Formula  Space group  System  Functional  Density of electronic states g(E) within roughly 0.4 eV on either side of the Fermi level [states/eV per atom]
VMo<sub>3</sub>Se<sub>7</sub>Te  Cm  -  rVV10  0.475
A15 AlMo<sub>3</sub>  Pm-3n  Mo-site Ru (RuMo), on 1 of 24 sublattice sites  mBEEF  0.479
Ga<sub>2</sub>PdRhLa  P4/nmm  -  rev-vdW-DF2  0.551
Sr2Cu  Pnma  La substituting for Sr (site 1 of 2), 1 in 16  r2SCAN  0.868
AlNb<sub>2</sub>C MAX phase  -  Al-site Pb (PbAl), on 1 of 8 sublattice sites  r2SCAN  0.359
CrV<sub>3</sub>  P4/mmm  vanadium-site Nb (Nb<sub>V</sub>) (14-fold site), on 1 of 24 sublattice sites  HSE06  0.918
In<sub>2</sub>Cu<sub>3</sub>Pd<sub>4</sub>  C2/m  -  mBEEF  0.353
Cu<sub>2</sub>AgNi  I4/mmm  neutral interstitial H atom (H<sub>i</sub>), 32-atom host supercell  PBEsol  0.568
GaAgPdPt  P4mm  neutral Ag antisite on the Pt site (AgPt), 32-atom host supercell  optB88-vdW  0.276
Zr2Ni2Ag  P4/mbm  Cu substituting for Ni, 1 in 12  AM05  0.775
TaSi7C8  Cm  -  HSE06  0.105
Ga3Al3N4As2  P3m1  neutral As vacancy (next to 3 Al and 1 Ga), 36-atom cell  HSE06  0.088